DFT results

Calculations on NaSn3 (Pm-3m) (-2.4% uniaxial strain along [001]) with MACE-MPA-0 (machine-learned potential) yield a lowest optical phonon frequency at Γ (imaginary shown as negative) of 39.73 cm⁻¹.
Calculations on LiZn2 (P6/mmm) with revPBE yield a θ_D^el of 326.9 K.
Calculations on Co5Fe3 (Amm2) ((001) biaxial strain, ε = -2.4%) with MEAM (force field) yield a ΔE vs. the undeformed cell of 13.85 meV atom⁻¹ and an average in-plane stress (tensile positive) of -8.235 GPa.
Calculations on MoZrN2 (P4/mmm) (on the lattice of HfZrN2) with revTPSS yield a theoretical electronic band gap of 0.00 eV.